crystal  system  method  remark  result
H-covered Si(110)  reaction GeH2(g) + H* → GeH3* (insertion in a surface bond) at a surface Si atom, 1.25 nm² cell  r2SCAN+rVV10  not checked against measurements  activation barrier from the adsorbed state 0.16 eV; relative energy of the transition state (zero = separated reactants) -0.76 eV; Ea,rev 1.44 eV
reaction cyclo[CH2CH2CH2CHCH]* → cyclo[CH2CH2CHCHCH]* + H* on Al-terminated γ-TiAl(110)  -  rev-vdW-DF2  not checked against measurements  ΔE of reaction with adsorbates at infinite separation -0.06 eV
pyridine adsorbed on bare NiSi(010), in the setting Pnma, whose b is the shortest axis  coverage 0.89 per nm², intact  r2SCAN+rVV10  the thin slab distorts; the surface is metastable, as it has a lower form  distortion energy of the surface on adsorption 0.51 eV; deformation energy of the adsorbate 2.77 eV; interaction energy of adsorbate and substrate frozen in their adsorbed geometries -5.52 eV; ΔEc,nl on adsorption (nonlocal dispersion term) -0.56 eV
gas-phase reaction TaCl4Br → TaCl4 + Br  -  a collision-limit estimate on r2SCAN-D4//PBE0-D3(BJ)  not checked against measurements  log10 of the upper limit to the high-pressure-limit rate constant (s⁻¹) at 200 °C -15.7; log10 of the upper limit to the high-pressure-limit rate constant (s⁻¹) at 300 °C -10.0; log10 of the upper limit to the high-pressure-limit rate constant (s⁻¹) at 400 °C -6.1
gaseous C2N2  name: cyanogen  ωB97X-D3(BJ)  -  internuclear distance of the C–N bond 1.149 Å; C–C separation 1.392 Å
AlN(10-10) with one OH on each surface Al atom and one H on each surface N atom  C atom (in C6H18HfN3; bonded to 3 H and N; one of 6 alike) of the adsorbed product of the step O-H* + Hf(NMe2)4 → O-Hf(NMe2)3* + HNMe2, coverage 1.08 per nm²  PBEsol ΔSCF on r2SCAN+rVV10 geometries  not checked against measurements; the surface is metastable, as it has a lower form; the product may have lower forms  C 1s core-level shift with respect to C bound to 3 H and N in gas-phase Hf(NMe2)4 -1.21 eV
vapor-phase ligand metathesis of InF₃ with AlH(CH₃)₂ giving InHF₂ and Al(CH₃)₂F  -  collision theory for hard spheres 5 Å across  not checked against measurements; no saddle was found, and the real rate may be far lower; one step's saddle wasn't found in DFT; the pair may be trapped as a complex  log10 k∞ at 100 °C (upper limit, k∞ in cm³ molecule⁻¹ s⁻¹) -9.5; log10 k∞ at 200 °C (upper limit, k∞ in cm³ molecule⁻¹ s⁻¹) -9.4; log10 k∞ at 300 °C (upper limit, k∞ in cm³ molecule⁻¹ s⁻¹) -9.4; log10 k∞ at 400 °C (upper limit, k∞ in cm³ molecule⁻¹ s⁻¹) -9.3
bare Ir(111)  N atom (in H3N2; bonded to 2 H and N, and to Ir of the surface) of the adsorbed product of the step N2H4 → NHNH2* + H* (N2H4 dissociates at a bond to H), coverage 0.98 per nm²  RPBE ΔSCF on r2SCAN+rVV10 geometries  not checked against measurements; the product may have lower forms  N 1s core-level shift relative to N bonded to 2 H and one N in gas-phase N₂H₄ after adding the work function of the adsorbate-free surface 0.20 eV
amorphous HfO₂ with 6.7×10¹⁴ OH/cm²  reaction [C5H7O2]* + Hf(MeCp)2Me(OMe) → Me* + [C5H7O2]Hf(MeCp)2(OMe)* (Hf(MeCp)2Me(OMe) = methoxo(methyl)bis(methylcyclopentadienyl)hafnium) at a full inhibitor layer of acetylacetone (enol) (bound by Hacac + OH* → C5H7O2* + H2O; 3.3 per nm²), less one molecule per cell,, 1.19 nm² cell  optB88-vdW//r2SCAN+rVV10  not checked against measurements; a product has no bond to the surface, and might desorb; one patch of a glass that a learned potential made  energy change of reaction from isolated reactants to adsorbed products 0.13 eV
amorphous mixed oxide of indium, gallium and zinc in the atomic proportions 1:3:2  O atom (bonded to 1 In and 2 Ga; 2.69 Å from the defect) at an O vacancy holding two H (charge 0; as two H on metals; the missing O was bonded to 2 In, 1 Ga and 1 Zn; nearest metals In at 1.6 Å, Ga at 1.8 Å, Zn at 2.7 Å, In at 3.3 Å and Ga at 3.8 Å)  r²SCAN  not checked against measurements; a learned potential made the glass; the structure isn't a minimum in HSE06; includes a lasting rearrangement of the glass; with the core hole its sign may differ  O 1s BE shift (initial state only) vs. mean O BE of the defect-free film -0.37 eV; initial-state O 1s core-level shift (CLS) from the same atom's binding energy in the pristine structure -0.15 eV
CH₂C(N)CH₂O(ads) → CH₂C(N)CHO(ads) + H(ads) on the Cu(111) surface  -  harmonic transition-state theory on r2SCAN+rVV10//rev-vdW-DF2  the same calculation in rev-vdW-DF2 missed its lab check on barriers  log10(kf/s⁻¹) at 200 °C 4.0; log10(kf/s⁻¹) at 300 °C 5.7; log10(kf/s⁻¹) at 400 °C 6.8; log10 of the reverse rate constant in s⁻¹ at 300 °C, per site at unit coverages 5.3
Sr-doped rutile TiO₂ with 1 Sr replacing Ti and 2 interstitial H per 16 formula units  lowest arrangement found, stress-free, space group P1, the ideal rutile cell's axes a ≤ b  PBEsol  not checked against measurements; the rutile cell can't hold a distortion that may lower it  lattice parameter a 4.586 Å; lattice constant b 4.722 Å; c-axis lattice constant 3.002 Å; V/f.u. 32.48 Å3; maximum deviation of the cell angles from 90° 1.9 degrees